Computed values

When interstitial O at the coincidence interface of tetragonal MoSi2(110) with O-terminated α-quartz SiO2(0001) (one solute atom per 1.59 nm², matched at 9:7 surface cells, rotated by 19°, SiO2 strained by 4.4% and 4%) is calculated with r²SCAN (remark: not checked against measurements; an idealized interface, with no sites tried inside the SiO2; the partner has distorted), the segregation energy of the most favorable segregation site, with respect to an interstitial site in bulk MoSi$_{2}$ (negative for binding) is -4.90 eV.
When interstitial B at the coincidence interface of tetragonal MoSi2(110) with Ti-terminated TiN(111) (one solute atom per 0.71 nm², matched at 4:9 surface cells, rotated by 0.1°, TiN strained by 0.9% and 0.6%) is calculated with GGA-PBEsol (remark: not checked against measurements; an idealized interface, with no sites tried inside the TiN), the segregation energy of the most favorable segregation site, with respect to an interstitial site in bulk MoSi$_{2}$ (negative for binding) is -1.48 eV.